First-principles data

MACE-MPA-0 (machine-learned potential) predicts that the (100) surface of LiNbWO6 (No. 113) (7.0 Å thick) has a surface energy of 0.70 J/m2. DFT-HSE06 gives a neutral molybdenum vacancy (V_Mo) (next to 8 Mo and 4 Pt) in Mo6CoPt (No. 123) (32-atom supercell, referenced to the pure elements) (remark: doubtful: it includes the strain energy of another functional's geometry) a formation energy of 2.37 eV. DFT (LDA) gives Tl2CdSnCl6 (No. 146) a computed widest gap near the Fermi level of 1.962 eV and a computed gap between filled and empty levels of 1.962 eV. DFT (LDA) predicts that the (11-20) surface of ordered In0.5Al0.5As (No. 156) (12.4 Å thick) has an ionization potential of 5.16 eV. DFT (LDA) gives tungsten-site vanadium (site 2 of 2) in ordered Ta0.5Nb0.5WSe4 (No. 156) (1 of 8 replaced) (remark: doubtful: the cells may differ in a second way, such as a distortion that only some of them made, so their differences needn't come from the stated change) a density of states within about 0.4 eV of the Fermi level of 0.477 states/eV per atom. PBEsol+SOC predicts that CdIn2O4 (No. 141) has a computed widest gap near the Fermi level of 0.959 eV and a computed gap between filled and empty levels of 0.959 eV. r2SCAN+SOC predicts that Ti substituting for Hf in Mg3Hf2 (R-3m) (1 in 14) has a density of states within about 0.4 eV of the Fermi level of 0.602 states/eV per atom. vdW-DF-C09 gives the neutral titanium self-interstitial (Ti_i) in Ti5Co3 (No. 193) (32-atom cell, Co-rich growth conditions) (remark: doubtful: it includes the strain energy of another functional's geometry) a formation energy of 1.65 eV. DFT-r2SCAN gives Ti4GaC2S (No. 187) a formation energy of -1.17 eV/atom. HISS gives the (100) surface of Na2MgSnSe4 (I-4) (17.2 Å film) an ionization potential of 6.73 eV. HSE12s+SOC predicts that ZnBi2O4 (No. 12) has a computed smallest direct gap of 3.495 eV and a hole mass (harmonic mean over directions) of 1.168 m_e. DFT-r2SCAN predicts that Fe substituting for Ni in Mg3NiO4 (Pm-3m) (1 in 8) (remark: doubtful: the run may have ended in a false, metastable or unconverged electronic or spin state) has a net spin moment of the cell of 2.089 μB. r2SCAN+rVV10 gives chromium-site nickel (Ni_Cr) in Cr2Rh (No. 227) (1 of 16 replaced) a density of states within about 0.4 eV of the Fermi level of 0.851 states/eV per atom. DFT-HSE06 gives IrNi5 (P-62m) a density of states within about 0.2 eV of the Fermi level of 0.332 states/eV per atom, a spin polarisation near the Fermi level of -39.90 % and a largest spin moment on one atom of 0.993 μB. PET-OMat-S (machine-learned potential) gives Fe6Co (No. 139) a volume of 11.5 Å³/atom. DFT-PBEsol gives the (110) surface of RbScO2 (No. 122) (10.5 Å thick) a computed smallest direct gap of 2.816 eV. DFT-HSE06 predicts that the neutral gold self-interstitial (Au_i) in Ba2Au3Sn4As (No. 115) (30-atom supercell, referenced to the pure elements) (remark: doubtful: it includes the strain energy of another functional's geometry) has a formation energy of 0.47 eV. SevenNet-l3i5+D3(BJ) (machine-learned potential) predicts that a neutral Sn vacancy (site 1 of 3) in CdSnO2 (P1) (24-atom cell, from the pure elements) has a formation energy of 4.13 eV. DFT-HSE06 gives Ga substituting for Sn in Ba3TiSn2O9 (P-3m1) (1 in 4) (remark: doubtful: it includes the strain energy of another functional's geometry) a substitution energy of 2.25 eV. r2SCAN+rVV10 predicts that La3VAlS7 (P63) (remark: not the ground state) has a largest spin moment on one atom of 2.440 μB. DFT-PBEsol gives a slab model of the (010) surface of Y2IrGe (approximately 8 Å thick, indexed in the ordered unit cell, with Ni on the outermost Ir sites) a density of states within about 0.2 eV of the Fermi level of 0.664 states/eV per atom. HLE16 predicts that ordered SnS0.2Se0.8 (No. 12) (remark: doubtful) has an electron effective mass of 0.14 m_e. BEEF-vdW gives the neutral lead self-interstitial (Pb_i) in Pb3Sn2S4Se (No. 44) (30-atom simulation cell) a computed gap between filled and empty levels of 0.069 eV. DFT-HSE06 predicts that Pb substituting for Zr (17-fold site) in Zr5Ga3O (P63/mcm) (1 in 20) (remark: doubtful: it includes the strain energy of another functional's geometry) has a substitution energy of 2.43 eV.